DFT results

The etch step (*Si)GeBr3 → *SiBr + GeBr2(g) (GeBr2 leaving) on (111) surface of silicon with one H atop every top-layer Si atom (1.15 nm² surface cell) was studied in HSE06-D3(BJ)//r²SCAN+rVV10 (remark: r2SCAN+rVV10 missed its lab check on barriers), where its energy barrier equals 1.16 eV and its reverse activation barrier relative to the adsorbed products equals 0.69 eV. the Σ9 (111)/(-1-15)[1-10] asymmetric tilt grain boundary in CsCl-type RhAl was studied in r²SCAN + Landauer transport (remark: this method missed its lab check on pure metals' clean boundaries; may not be converged), where its areal resistance equals 6.74 fΩ m², its average reflection probability R for electrons incident from the (111) grain equals 73.7 %, its average reflection probability R for electrons incident from the (-1-15) grain equals 75.7 % and its Landauer G/A equals 0.1108 ×10¹⁵ S/m². Within r²SCAN, an O atom (bonded to 1 In, 2 Ga and 1 Zn at 1.94 to 2.23 Å) in low-density amorphous InGaZnO4 (5.53 g/cm³) (pristine structure from quench run 2) (remark: such values missed their lab check; a learned potential made the glass) is found to have a ¹⁷O NMR quadrupolar coupling parameter C_Q of -3.11 MHz and a quadrupolar asymmetry of 0.82. Within PBE0-D3(BJ)//ωB97X-D3(BJ), gaseous GeCl3(Me-amd) (name: trichloro(N,N'-dimethylacetamidinato)germane) (remark: not checked against measurements) is found to have a vertical ionization energy of 8.64 eV, an ionization energy (adiabatic) of 8.22 eV, an EA_ad of 1.22 eV and a vertical detachment energy of the anion of 2.82 eV.